Simulation summary

At the DFT (r2SCAN) level, Sn3In2Ba2 [C2/m] shows a real relative permittivity (n² − k²) at 633 nm of -1.9 and an ε″(633 nm) of 21.
At the DFT (r2SCAN) level, Pt2CaGe2 [C2/m] shows a real relative permittivity (n² − k²) at 633 nm of 3.4 and an ε″(633 nm) of 12.
At the DFT (r2SCAN) level, Mg2Sc5 [I4/mmm] shows a real relative permittivity (n² − k²) at 633 nm of -4.6 and an ε″(633 nm) of 17.
At the DFT (r2SCAN) level, PdPt7Ge2Bi2 [I4/mmm] shows a real relative permittivity (n² − k²) at 633 nm of -13 and an ε″(633 nm) of 20.
At the DFT (r2SCAN) level, Al12AuSc4 [Im-3m] shows a real relative permittivity (n² − k²) at 633 nm of -5.4 and an ε″(633 nm) of 34.
According to DFT (r2SCAN), β-diniobium carbide [P-31m] has a real relative permittivity (n² − k²) at 633 nm of 6.6 and an ε″(633 nm) of 25.
According to DFT (r2SCAN), Ti8Si [I4/mmm] has a real relative permittivity (n² − k²) at 633 nm of -2.2 and an ε″(633 nm) of 19.
According to DFT (r2SCAN), Ga3Pd2Sr4 [C2/m] has a real relative permittivity (n² − k²) at 633 nm of -8.2 and an ε″(633 nm) of 11.
At the DFT (r2SCAN) level, CaAg4P2 [R-3m] shows a real relative permittivity (n² − k²) at 633 nm of 16 and an ε″(633 nm) of 20.
According to DFT (r2SCAN), Zr5C3N2 [R-3m] has a real relative permittivity (n² − k²) at 633 nm of 1.1 and an ε″(633 nm) of 4.4.
At the DFT (r2SCAN) level, SmRh2Si2 [I4/mmm] shows a real relative permittivity (n² − k²) at 633 nm of -2.5 and an ε″(633 nm) of 17.
According to DFT (r2SCAN), Au3Sn2Ge2 [C2/m] has a real relative permittivity (n² − k²) at 633 nm of -22 and an ε″(633 nm) of 26.